* tetragonal Hf2Pt9Sc in P4/mmm: r2SCAN meta-GGA (remark: doubtful) near-Fermi-level density of states (DOS, window half-width ≈ 0.4 eV) 0.356 states/eV per atom
* cubic BaGaPd in P2_13: r2SCAN meta-GGA near-Fermi-level density of states (DOS, window half-width ≈ 0.4 eV) 0.641 states/eV per atom
* monoclinic CGe5Si2 in Pm, As-on-Ge substitution (AsGe) (site 3 of 5), 1 in 20: HSE06 hybrid DFT (remark: doubtful: a missing or small moment may come from starting with too little spin, or none) near-Fermi-level density of states (DOS, window half-width ≈ 0.4 eV) 0.122 states/eV per atom
* Mg2CeNi9 in R-3m, Co substituting for Ni (site 1 of 3), 1 in 36: DFT (PBEsol) near-Fermi-level density of states (DOS, window half-width ≈ 0.4 eV) 1.176 states/eV per atom, spin polarization P close to the Fermi level -13.48 %, largest atomic spin magnetic moment 1.058 μB
* tetragonal In5PdZr in P4/mmm, neutral Zr-on-Pd antisite defect (ZrPd), 28-atom cell: r2SCAN meta-GGA near-Fermi-level density of states (DOS, window half-width ≈ 0.4 eV) 0.457 states/eV per atom
* rhombohedral MgS8Sr3Y3 in R-3m, neutral interstitial C atom (C(i)), 30-atom cell: r²SCAN+D3(BJ)-ATM near-Fermi-level density of states (DOS, window half-width ≈ 0.4 eV) 0.156 states/eV per atom
* Sr2CuO3 in Immm, Se substituting for O (next to 2 Cu), 1 in 15: HSE06 hybrid DFT near-Fermi-level density of states (DOS, window half-width ≈ 0.4 eV) 0.110 states/eV per atom
* Sr2Pt5Ag5 in Pmmm, Al substituting for Pt (next to 5 Ag and 3 Pt), 1 in 10: HSE06 hybrid DFT near-Fermi-level density of states (DOS, window half-width ≈ 0.4 eV) 0.264 states/eV per atom
* YAlGe in I4/mmm: DFT (PBEsol) near-Fermi-level density of states (DOS, window half-width ≈ 0.4 eV) 0.419 states/eV per atom
* cubic IrSn2 in Fm-3m, Sc-on-Ir substitution (ScIr), 1 in 8: SOGGA near-Fermi-level density of states (DOS, window half-width ≈ 0.4 eV) 0.478 states/eV per atom
* tetragonal CGe13 in I-4m2, neutral vacant Ge site (VGe) (site 2 of 7), 28-atom cell: r2SCAN meta-GGA near-Fermi-level density of states (DOS, window half-width ≈ 0.4 eV) 0.168 states/eV per atom
* tetragonal AlBa2Ge4Mg3 in P-4m2, As-on-Ge substitution (AsGe) (site 1 of 3), 12.5% As: DFT (PBEsol) near-Fermi-level density of states (DOS, window half-width ≈ 0.4 eV) 0.208 states/eV per atom